Simulation summary

Q: What does DD-PBE0 on HSE06 geometries give for a defect pair of a substitutional oxygen impurity at the carbon site and a silicon-on-carbon antisite defect (O_C–Si_C) in 4H-carborundum (4H polytype, charge +1, spin 1/2, on the hexagonal site of C and the quasi-cubic site of C, about Cs symmetry, nucleus: Si with 3 C at 1.87 Å, with the most spin) (remark: this charge is never the stable one)?
A: The spin density integrated over the atom's Voronoi cell is 0.459 electrons.